Compound, Symmetry, Method, Result
Hf₃S₂Se₅TaTe, Pm, r²SCAN+D3(BJ), mean distance from Se to its 3 nearest neighbours 2.640 Å; mean distance from Te to its 3 nearest neighbours 2.856 Å
Se₃Te₅W₄, Cm, r²SCAN+rVV10, mean distance from Se to its 3 nearest neighbours 2.548 Å
Mo₃S₅SeTaTe₂, Cm, r²SCAN+D3(BJ), mean distance from Se to its 3 nearest neighbours 2.541 Å; mean distance from S to its 3 nearest neighbours 2.413 Å
S₂SeSn₂Te₃Ti, Cm, r²SCAN+D3(BJ), mean distance from Se to its 3 nearest neighbours 2.623 Å; mean distance from Te to its 3 nearest neighbours 2.881 Å
Ge₃SSe₃Sn₃Te₂, Cm, GGA-PBEsol, mean distance from Se to its 3 nearest neighbours 2.811 Å; mean distance from S to its 3 nearest neighbours 2.675 Å
Hf3TaS2Se6, P2/m, r²SCAN+D3(BJ), mean distance from Se to its 3 nearest neighbours 2.641 Å
Mo₂NbSeTe₇Ti, Pm, r²SCAN+rVV10, mean distance from Se to its 3 nearest neighbours 2.557 Å; mean distance from Te to its 3 nearest neighbours 2.760 Å
K₂O₈SSe, P1, r²SCAN, mean distance from Se to its 3 nearest neighbours 1.623 Å
SSbScSe₂, Pm, HSE06+D3, mean distance from Se to its 3 nearest neighbours 2.690 Å; mean distance from S to its 3 nearest neighbours 2.610 Å
Pd₃PtSe₆Te₂, P1, r²SCAN+D3(BJ), mean distance from Se to its 3 nearest neighbours 2.544 Å